1. solution-phase Si-Si bond oxidation of SiH2(OH)-SiH(SiH3)2 (Si cluster model, oxidizer: H2O2, solvent: water), 3 further explicit waters, etchant at 1 mol/L, multistep oxidation: ωB97M-V/SMD//B3LYP-D4 (remark: this method missed its lab check; in ωB97M-V/SMD it lies below a neighboring minimum, so is no barrier from that side) Gibbs energy of the first transition state relative to the separated reactants (Si-O forms and H transfer, 25 °C) 69.2 kJ/mol
2. H2O2-mediated Si–O bond scission in the SiO2 model cluster Si(OSiH3)F2-OSiH3 in water without cleavage of the etchant's O–O bond, 3 further explicit waters, etchant at 1 mol/L, associative path: PBE0-D3(BJ)/SMD//B3LYP-D4 (remark: this method missed its lab check; in ωB97M-V/SMD it lies below a neighboring minimum, so is no barrier from that side) Gibbs energy of the first transition state relative to the separated reactants (Si-O forms and H transfer, 25 °C) 52.3 kJ/mol
3. aqueous Si-N bond scission in Si(OH)3-NHSi(OH)3 (a cluster representing silicon nitride) by HF in the presence of H3O⁺, 3 further explicit waters, etchant at 1 mol/L, its parts already together, associative path: ωB97M-V/C-PCM//B3LYP-D4 (remark: this method missed its lab check; in ωB97M-V/SMD it lies below a neighboring minimum, so is no barrier from that side) Gibbs energy of the first transition state relative to the separated reactants (Si-F forms and 2 H transfers, 25 °C) 11.3 kJ/mol
4. the aqueous oxidation of the Si-Si bond of Si(OH)F-Si on an edge of a ten-atom cage cut from silicon and capped with H, as on a (100) face (a cluster model of silicon) by HO2⁻, 3 further explicit waters, etchant at 1 mol/L, multistep oxidation: ωB97M-V/SMD//B3LYP-D4 (remark: this method missed its lab check; no saddle was found, so a constrained structure stands in for it) Gibbs energy of the first transition state relative to the separated reactants (Si-O forms, 25 °C) 14.4 kJ/mol
5. NH4⁺-assisted cleavage by F⁻ of the Si–Ge bond in a SiH2(GeH3)-GeH3 cluster representing SiGe in water, 3 further explicit waters, etchant at 1 mol/L, its parts already together, direct path with no adduct: ωB97M-V/SMD//B3LYP-D4 (remark: this method missed its lab check; no saddle was found, so a constrained structure stands in for it) Gibbs energy of the first transition state relative to the separated reactants (Si-F forms and Si-Ge breaks, 25 °C) 90.3 kJ/mol, Gibbs energy of the second transition state relative to the separated reactants (Si-O forms, 25 °C) 72.7 kJ/mol
6. the aqueous oxidation of the Si-Ge bond of Si(SiH3)2(OH)-GeH3 (a cluster model of SiGe) by H2O2, 3 further explicit waters, etchant at 1 mol/L, multistep oxidation: LC-ωPBE-D3(BJ)/SMD//B3LYP-D4 (remark: this method missed its lab check; in ωB97M-V/SMD it lies below a neighboring minimum, so is no barrier from that side) Gibbs energy of the first transition state relative to the separated reactants (Si-O forms and H transfer, 25 °C) 75.5 kJ/mol
7. OH⁻-induced Si-Si cleavage of Si(OSiH3)2(SiH3)-SiH3 in water (a cluster model of the Si side of the Si/native oxide interface), 3 further explicit waters, etchant at 1 mol/L, associative path: PBE0-D3(BJ)/SMD//B3LYP-D4 (remark: this method missed its lab check; in ωB97M-V/SMD it lies below a neighboring minimum, so is no barrier from that side) Gibbs energy of the first transition state relative to the separated reactants (Si-O forms and H transfer, 25 °C) 40.1 kJ/mol
8. Ge–Ge bond rupture on H₂O attack in aqueous medium (germanium represented by the cluster GeF3–GeH3), 3 further explicit waters, in pure water, associative path: ωB97M-V/SMD//B3LYP-D4 (remark: this method missed its lab check; no saddle was found, so a constrained structure stands in for it) Gibbs energy of the first transition state relative to the separated reactants (Ge-O forms, 25 °C) 27.0 kJ/mol
9. the aqueous cleavage of the Si-N bond of Si(OH)3-NHSi(CH3)3 (a cluster model of SiCN) by F⁻, 3 further explicit waters, etchant at 1 mol/L, associative path: LC-ωPBE-D3(BJ)/SMD//B3LYP-D4 (remark: this method missed its lab check; in ωB97M-V/SMD it lies below a neighboring minimum, so is no barrier from that side) Gibbs energy of the first transition state relative to the separated reactants (Si-F forms, 25 °C) 47.7 kJ/mol
10. wet-etch step in which H3PO4 in water breaks the Si-O bond of the SiO2 cluster model Si(OSiH3)(OH)F-OSiH3, 3 further explicit waters, etchant at 1 mol/L, associative path: LC-ωPBE-D3(BJ)/SMD//B3LYP-D4 (remark: this method missed its lab check; in ωB97M-V/SMD it lies below a neighboring minimum, so is no barrier from that side) Gibbs energy of the first transition state relative to the separated reactants (Si-O forms, 25 °C) 31.8 kJ/mol
11. aqueous reaction in which the HO2⁻ anion oxidizes the germanium–silicon bond of the SiGe model cluster GeF3-SiH3, 3 further explicit waters, etchant at 1 mol/L, multistep oxidation: LC-ωPBE-D3(BJ)/SMD//B3LYP-D4 (remark: this method missed its lab check; no saddle was found, so a constrained structure stands in for it; in ωB97M-V/SMD it lies below a neighboring minimum, so is no barrier from that side) Gibbs energy of the first transition state relative to the separated reactants (Si-O forms and Ge-Si breaks, 25 °C) 11.1 kJ/mol
12. the aqueous cleavage of the Si-O bond of Si(OH)2-O in the ring Si(OH)2O(SiH2O)3 (a cluster model of SiO2) by water (helped by H3PO4), 3 further explicit waters, etchant at 1 mol/L, associative path: r2SCAN-D4/SMD//B3LYP-D4 (remark: this method missed its lab check; in ωB97M-V/SMD it lies below a neighboring minimum, so is no barrier from that side) Gibbs energy of the first transition state relative to the separated reactants (Si-O forms and H transfer, 25 °C) 68.5 kJ/mol, Gibbs energy of the second transition state relative to the separated reactants (H transfer, 25 °C) 74.1 kJ/mol
13. Ge-H scission by F⁻(aq) (SiGe model cluster: GeH(SiH3)(OH)-H), 3 further explicit waters, etchant at 1 mol/L, associative path: LC-ωPBE-D3(BJ)/SMD//B3LYP-D4 (remark: this method missed its lab check; no saddle was found, so a constrained structure stands in for it) Gibbs energy of the first transition state relative to the separated reactants (Ge-F forms, 25 °C) 67.6 kJ/mol, Gibbs energy of the second transition state relative to the separated reactants (Ge-H breaks, 25 °C) 158.9 kJ/mol
14. Br2-induced oxidation in water of the In–As linkage in an In(OH)2(H2O)–AsH2 cluster representing InAs, 3 further explicit waters, etchant at 1 mol/L, multistep oxidation: LC-ωPBE-D3(BJ)/SMD//B3LYP-D4 (remark: this method missed its lab check; no saddle was found, so a constrained structure stands in for it; in ωB97M-V/SMD it lies below a neighboring minimum, so is no barrier from that side; includes the metal's uptake of water; the metal may hold too few waters) Gibbs energy of the first transition state relative to the separated reactants (As-Br forms and Br-Br breaks, 25 °C) 9.1 kJ/mol, Gibbs energy of the second transition state relative to the separated reactants (As-Br forms and In-As breaks, 25 °C) -183.3 kJ/mol
15. water-induced Ge–Sn bond scission in aqueous GeH3-SnH3 (a molecular model of GeSn), 3 further explicit waters, in pure water, direct path with no adduct: ωB97M-V/SMD//B3LYP-D4 (remark: this method missed its lab check; no saddle was found, so a constrained structure stands in for it; a structure keeps a stray imaginary mode) Gibbs energy of the first transition state relative to the separated reactants (Ge-O forms and Ge-Sn breaks, 25 °C) 137.5 kJ/mol
16. the aqueous cleavage of the Si-O bond of SiH2(OSiH3)-OSiH3 (a cluster model of hydrogen silsesquioxane) by water, 3 further explicit waters, in pure water, associative path: DLPNO-CCSD(T)/CBS//B3LYP-D4 plus ωB97M-V/SMD solvation (remark: this method missed its lab check; in ωB97M-V/SMD it lies below a neighboring minimum, so is no barrier from that side; the vibrations don't confirm a saddle) Gibbs energy of the first transition state relative to the separated reactants (Si-O forms, 25 °C) 44.4 kJ/mol
17. H2O2-mediated Zr–O bond scission in the ZrO2 model cluster Zr(OH)2F-OZr(OH)3 in water without cleavage of the etchant's O–O bond, 3 further explicit waters, etchant at 1 mol/L, a path on which the metal first binds the new group: LC-ωPBE-D3(BJ)/SMD//B3LYP-D4 (remark: this method missed its lab check; no saddle was found, so a constrained structure stands in for it; includes the metal's uptake of water; the metal may hold too few waters; forms with a further bridge, which can be much lower, were left out) Gibbs energy of the first transition state relative to the separated reactants (Zr-O forms, 25 °C) -32.5 kJ/mol
18. aqueous Si-N bond scission in Si(NH2)F2-NH2 (a cluster representing silicon nitride) by HF in the presence of H3O⁺, 3 further explicit waters, etchant at 1 mol/L, its parts already together, associative path: r2SCAN-D4/SMD//B3LYP-D4 (remark: this method missed its lab check; in ωB97M-V/SMD it lies below a neighboring minimum, so is no barrier from that side) Gibbs energy of the first transition state relative to the separated reactants (Si-F forms and H transfer, 25 °C) 11.2 kJ/mol, Gibbs energy of the second transition state relative to the separated reactants (H transfer, 25 °C) -68.5 kJ/mol, Gibbs energy of the fourth transition state relative to the separated reactants (H transfer, 25 °C) -132.9 kJ/mol
19. the aqueous cleavage of the Si-H bond of SiF3-H by HF, 3 further explicit waters, etchant at 1 mol/L, associative path: PBE0-D3(BJ)/SMD//B3LYP-D4 (remark: this method missed its lab check; in ωB97M-V/SMD it lies below a neighboring minimum, so is no barrier from that side) Gibbs energy of the first transition state relative to the separated reactants (Si-F forms and 2 H transfers, 25 °C) 27.6 kJ/mol
20. Cl2-induced oxidation in water of the In–P linkage in an In(OH)2(H2O)–PH2 cluster representing InP, 3 further explicit waters, etchant at 1 mol/L, multistep oxidation: LC-ωPBE-D3(BJ)/SMD//B3LYP-D4 (remark: this method missed its lab check; in ωB97M-V/SMD it lies below a neighboring minimum, so is no barrier from that side; includes the metal's uptake of water; the metal may hold too few waters) Gibbs energy of the first transition state relative to the separated reactants (P-Cl forms and Cl-Cl breaks, 25 °C) -3.8 kJ/mol
21. aqueous cleavage of the Si-O bond of Si(OH)3-OAl(OH)3⁻ (a cluster model of a silicate of Al) by acid hydrolysis with H3O⁺, 3 further explicit waters, etchant at 1 mol/L, associative path: LC-ωPBE-D3(BJ)/SMD//B3LYP-D4 (remark: this method missed its lab check; in ωB97M-V/SMD it lies below a neighboring minimum, so is no barrier from that side; includes the metal's uptake of water; the metal may hold too few waters; forms with a further bridge, which can be much lower, were left out) Gibbs energy of the first transition state relative to the separated reactants (Si-O forms and H transfer, 25 °C) 46.7 kJ/mol, Gibbs energy of the third transition state relative to the separated reactants (Si-O breaks and H transfer, 25 °C) 49.7 kJ/mol
22. Ge-H oxidation step for SiGe in aqueous PAA (peracetic acid) modeled with the GeH(SiH3)F-H cluster, 3 further explicit waters, etchant at 1 mol/L, multistep oxidation: LC-ωPBE-D3(BJ)/SMD//B3LYP-D4 (remark: this method missed its lab check; no saddle was found, so a constrained structure stands in for it) Gibbs energy of the first transition state relative to the separated reactants (Ge-O forms, 25 °C) 23.9 kJ/mol
23. HF2⁻-induced splitting of NbO(OH)2-ONbO(OH)2 (Nb2O5 model cluster) at its Nb–O bond under aqueous conditions, 3 further explicit waters, etchant at 1 mol/L, a path on which the metal first binds the new group: PBE0-D3(BJ)/SMD//B3LYP-D4 (remark: this method missed its lab check; in ωB97M-V/SMD it lies below a neighboring minimum, so is no barrier from that side; includes the metal's uptake of water; the metal may hold too few waters; forms with a further bridge, which can be much lower, were left out) Gibbs energy of the first transition state relative to the separated reactants (Nb-F forms and H transfer, 25 °C) -0.1 kJ/mol
24. the aqueous cleavage of the Ge-Ge bond of GeHF2-GeH3 (a cluster model of germanium) by HF, 3 further explicit waters, etchant at 1 mol/L, associative path: ωB97M-V/C-PCM//B3LYP-D4 (remark: this method missed its lab check; in ωB97M-V/SMD it lies below a neighboring minimum, so is no barrier from that side) Gibbs energy of the first transition state relative to the separated reactants (Ge-F forms and H transfer, 25 °C) 28.6 kJ/mol, Gibbs energy of the third transition state relative to the separated reactants (H transfer, 25 °C) 161.1 kJ/mol